DFT results

[DFT (PBEsol)] BaLa2O5Zn (space group Immm) (remark: without LO-TO splitting): top zone-centre optical mode = 672 1/cm
[HSEsol] CSi3 (space group R-3m): theoretical band gap = 0.00 eV
[mBEEF] ordered Hf0.5Zr0.5N (space group Pmma) (remark: doubtful: it includes the strain energy of another functional's geometry): formation energy per atom = -1.80 eV atom⁻¹
[DFT-LDA] SrZn3Ga (space group I4mm): density of states within about 0.2 eV of the Fermi energy = 0.447 states/eV per atom
[PBEsol+D3(BJ)] MgLaCuP2 (space group P3m1), -0.8% biaxial strain in the (11-20) plane: theoretical lowest direct band-gap energy E_dir = 1.075 eV
[DFT (r2SCAN)] Pb3Te4Zn (space group R3m) (remark: without LO-TO splitting): top zone-centre optical mode = 179 1/cm
[DFT (PBEsol)] Ge2W (space group I4/mmm): cell volume per atom = 14.9 Å^3/atom
[DFT (r2SCAN)] Br4CsIn2Tl (space group P2/m), fixed CsTlIn2I4 cell: lowest ω_opt(Γ) (< 0 if imaginary) = -54.46 1/cm, mean clamped-ion dielectric constant = 3.539, mean long-wavelength refractive index = 1.881
[DFT (r2SCAN)] Co3GeSr2 (space group R-3m) (remark: doubtful: it relaxed to a cell whose proportions differ from the given one's by over 8%): density of states within about 0.2 eV of the Fermi energy = 0.595 states/eV per atom, degree of spin polarisation around EF = -71.62 %, Hill shear modulus = 21.39 GPa, polycrystalline Young's modulus (Hill) = 57.34 GPa, elastic tensor component C11 = 126.7 GPa, elastic tensor component C12 = 49.98 GPa
[DFT (r2SCAN)] rock salt AlN, +2.4% (001) biaxial strain, out-of-plane dimension fixed: total energy per atom referenced to zero strain = 17.34 meV/atom, direction-averaged in-plane stress σip (positive for tension) = 13.54 GPa
[SevenNet-l3i5 (machine-learned potential)] AuFe2Pd3 (space group P4/mmm) (remark: without LO-TO splitting): top zone-centre optical mode = 431 1/cm
[DFT (r2SCAN)] AsCa3La3P2S3 (space group Cm): cell volume per atom = 26.3 Å^3/atom
[DFT (r2SCAN)] Pd2AuGaSn (space group P3m1): formation energy per atom = -0.32 eV atom⁻¹
[MACE-MPA-0 (machine-learned potential)] beta-MoB (space group Cmcm), +1.2% biaxial strain in the (100) plane (remark: without LO-TO splitting): top zone-centre optical mode = 645 1/cm
[BEEF-vdW] ordered HfSe0.5S0.5 (space group Imma): bulk modulus K = 66 GPa
[DFT (PBEsol)] BiOSbSr4 (space group I4mm): formation energy per atom = -1.58 eV atom⁻¹